{"compound": "AlTa2O6", "space_group": "#136", "method": "HSE", "calculated energy band gap [eV]": 1.47}